Calculated properties

DD-PBE0 gives amorphous In2O3 containing one interstitial O2 molecule (remark: a learned potential made the glass; not checked against measurements; it may sooner change its charge at most sites; a lower hop is often missed; one hop doesn't show how mobile it is; the sites that gave a value needn't be typical) a site-to-site standard deviation of the lowest activation energy for a single O2 hop (sites beside voids, charge 0) of 1.14 eV.
DD-PBE0 gives interstitial molecular N2 in amorphous In-Ga-Zn-O with In:Ga:Zn of 5:1:6 (remark: a learned potential made the glass; not checked against measurements; a lower hop is often missed; one hop doesn't show how mobile it is) a site-to-site standard deviation of the lowest activation energy for a single N2 hop (sites beside voids, charge 0) of 0.36 eV.